1. amorphous GaZnO_x (Ga/Zn = 1/1), Ga atom (bonded to 5 O; 3.48 Å from the defect) at interstitial H (charge -1; as H on metal; nearest metals Ga at 1.5 Å, Zn at 2.8 Å, Zn at 2.9 Å, Ga at 3.1 Å and Ga at 3.2 Å): r²SCAN (remark: not checked against measurements; a learned potential made the glass; usually not the lowest form at this charge; without the cell's charged background, about 0.2 eV higher per unit of positive charge; with the core hole its sign may differ) initial-state Ga 1s core-level shift (CLS) from the mean Ga binding energy in the defect-free film -0.28 eV, initial-state gallium 1s core-electron binding energy minus that of the same atom without the defect 0.00 eV
2. amorphous GaZnO_x (Ga/Zn = 2/1), Ga atom (bonded to 4 O; 3.58 Å from the defect) at an O vacancy holding one H (charge +1; as H on metal; the missing O was bonded to 3 Ga; nearest metals Ga at 1.8 Å, Ga at 1.9 Å, Ga at 2.8 Å, Ga at 3.5 Å and Ga at 3.7 Å): r²SCAN (remark: not checked against measurements; a learned potential made the glass; includes a lasting rearrangement of the glass; without the cell's charged background, about 0.2 eV higher per unit of positive charge; with the core hole its sign may differ) initial-state Ga 1s core-level shift (CLS) from the mean Ga binding energy in the defect-free film -0.12 eV, initial-state gallium 1s core-electron binding energy minus that of the same atom without the defect -0.06 eV
3. non-crystalline In–Ga–Zn oxide with [In]:[Ga]:[Zn] = 3:2:1, Ga atom (bonded to 4 O; 3.33 Å from the defect) at an O vacancy (charge 0; the missing O was bonded to 1 In and 2 Ga; nearest metals Ga at 1.5 Å, Ga at 1.7 Å, In at 2.7 Å, Ga at 3.3 Å and Zn at 3.6 Å): r²SCAN (remark: not checked against measurements; a learned potential made the glass; with the core hole its sign may differ) initial-state Ga 1s core-level shift (CLS) from the mean Ga binding energy in the defect-free film -0.10 eV, initial-state gallium 1s core-electron binding energy minus that of the same atom without the defect -0.06 eV
4. amorphous GaZnO_x (Ga/Zn = 5/1), Ga atom (bonded to 4 O; 3.08 Å from the defect) at an O vacancy (charge 0; the missing O was bonded to 3 Ga; nearest metals Ga at 1.2 Å, Ga at 1.7 Å, Ga at 2.6 Å, Ga at 3.1 Å and Ga at 3.1 Å): r²SCAN (remark: not checked against measurements; a learned potential made the glass; includes a lasting rearrangement of the glass; with the core hole its sign may differ) initial-state Ga 1s core-level shift (CLS) from the mean Ga binding energy in the defect-free film -0.04 eV, initial-state gallium 1s core-electron binding energy minus that of the same atom without the defect 0.00 eV
5. a-Ga₂O₃, Ga atom (bonded to 5 O; 3.80 Å from the defect) at interstitial H (charge -1; as H on metal; nearest metals Ga at 1.5 Å, Ga at 2.4 Å, Ga at 3.1 Å, Ga at 3.2 Å and Ga at 3.3 Å): r²SCAN (remark: not checked against measurements; a learned potential made the glass; usually not the lowest form at this charge; without the cell's charged background, about 0.2 eV higher per unit of positive charge; with the core hole its sign may differ) initial-state Ga 1s core-level shift (CLS) from the mean Ga binding energy in the defect-free film -0.37 eV, initial-state gallium 1s core-electron binding energy minus that of the same atom without the defect -0.26 eV
6. low-density amorphous InGaZnO₄ (5.24 g/cm³), Ga atom (neighbours O at 1.81, 1.81, 1.86 and 1.88 Å; nearest metal Zn at 2.79 Å; 2.4 Å from the defect) at interstitial H (charge +1; as a hydroxyl; nearest metals Ga at 2.4 Å, In at 2.6 Å, Zn at 2.7 Å, Ga at 2.9 Å and Zn at 3.4 Å): r²SCAN (remark: not checked against measurements; a learned potential made the glass; without the cell's charged background, about 0.2 eV higher per unit of positive charge; with the core hole its sign may differ) initial-state Ga 1s core-level shift (CLS) from the mean Ga binding energy in the defect-free film 0.41 eV, initial-state gallium 1s core-electron binding energy minus that of the same atom without the defect 0.66 eV
7. amorphous In-Ga-Zn oxide (In:Ga:Zn = 1:2:1), Ga atom (bonded to 4 O; 3.87 Å from the defect) at interstitial H (charge -1; as H on metal; nearest metals Ga at 1.6 Å, Zn at 2.1 Å, In at 2.8 Å, Zn at 3.0 Å and Zn at 3.2 Å): r²SCAN (remark: not checked against measurements; a learned potential made the glass; usually not the lowest form at this charge; without the cell's charged background, about 0.2 eV higher per unit of positive charge; with the core hole its sign may differ) initial-state Ga 1s core-level shift (CLS) from the mean Ga binding energy in the defect-free film -0.11 eV, initial-state gallium 1s core-electron binding energy minus that of the same atom without the defect -0.04 eV
8. non-crystalline In–Ga–Zn oxide with [In]:[Ga]:[Zn] = 1:4:1, Ga atom (bonded to 4 O and 1 H; to 4 O without the defect; 1.92 Å from the defect) at an O vacancy holding one H (charge -1; as H on metal; the missing O was bonded to 1 In and 2 Ga; nearest metals In at 1.8 Å, Ga at 1.8 Å, Ga at 2.4 Å, Ga at 3.2 Å and Ga at 3.3 Å): r²SCAN (remark: not checked against measurements; a learned potential made the glass; metals trap two of the electrons, and in HSE06 such forms are almost never as stable as charge +1; without the cell's charged background, about 0.2 eV higher per unit of positive charge; with the core hole its sign may differ) initial-state Ga 1s core-level shift (CLS) from the mean Ga binding energy in the defect-free film 0.00 eV, initial-state gallium 1s core-electron binding energy minus that of the same atom without the defect -0.06 eV
9. amorphous InGaO_x (In/Ga = 1/5), Ga atom (bonded to 4 O; 3.45 Å from the defect) at interstitial H (charge -1; as H on metal; nearest metals In at 1.8 Å, In at 2.0 Å, Ga at 2.8 Å, Ga at 2.8 Å and In at 3.2 Å): r²SCAN (remark: not checked against measurements; a learned potential made the glass; usually not the lowest form at this charge; includes a lasting rearrangement of the glass; without the cell's charged background, about 0.2 eV higher per unit of positive charge; with the core hole its sign may differ) initial-state Ga 1s core-level shift (CLS) from the mean Ga binding energy in the defect-free film 0.22 eV, initial-state gallium 1s core-electron binding energy minus that of the same atom without the defect 0.13 eV
10. amorphous InGaO_x (In/Ga = 1/1), Ga atom (bonded to 4 O; 3.26 Å from the defect) at an O vacancy (charge 0; the missing O was bonded to 1 In and 2 Ga; nearest metals Ga at 1.5 Å, In at 1.6 Å, Ga at 2.6 Å, Ga at 3.3 Å and In at 3.4 Å): r²SCAN (remark: not checked against measurements; a learned potential made the glass; with the core hole its sign may differ) initial-state Ga 1s core-level shift (CLS) from the mean Ga binding energy in the defect-free film 0.15 eV, initial-state gallium 1s core-electron binding energy minus that of the same atom without the defect 0.14 eV
11. amorphous In-Ga oxide (In:Ga = 1:2), Ga atom (bonded to 4 O; 3.46 Å from the defect) at an O vacancy (charge +2; the missing O was bonded to 2 In and 1 Ga; nearest metals In at 2.1 Å, Ga at 2.2 Å, In at 2.5 Å, In at 2.9 Å and In at 3.1 Å): r²SCAN (remark: not checked against measurements; a learned potential made the glass; includes a lasting rearrangement of the glass; without the cell's charged background, about 0.2 eV higher per unit of positive charge; with the core hole its sign may differ) initial-state Ga 1s core-level shift (CLS) from the mean Ga binding energy in the defect-free film -0.05 eV, initial-state gallium 1s core-electron binding energy minus that of the same atom without the defect -0.05 eV